DFT results

At the r2SCAN+rVV10 level, a freestanding HfO2 membrane with (101) faces and 8 cation layers, derived from the polar oIII polymorph (Pca2_1) (polar axis c, with 1 × (O replaced by 2 Cl) on each face per 36 Å² cell, faces named by its polarization as cut) (remark: not checked against measurements; the film left that phase as it relaxed, and what it became depends on the search) shows an ECN of cation layer 7 from the P+ surface of 6.3 and an ECN of cation layer 8 from the P+ surface of 5.8.
At the r2SCAN+rVV10 level, a free-standing (100) film of 8 cation layers cut from polar orthorhombic (Pca21) Hf0.5Zr0.5O2 (polar axis c, Hf and Zr in alternate planes, in-plane lattice relaxed, with areas as cut, bare, faces named by its polarization as cut) (remark: not checked against measurements; the film left that phase as it relaxed, and what it became depends on the search) shows an ECN of cation layer 7 from the P+ surface of 6.3 and an ECN of cation layer 8 from the P+ surface of 5.1.
According to r2SCAN+rVV10, a vacuum-separated ZrO2 (100) slab containing 7 cation layers and constructed from the monoclinic structure (space group P21/c) (bare) (remark: not checked against measurements) has an effective coordination number (ECoN) of cation layer 7 from the higher-vacuum-level surface of 4.7.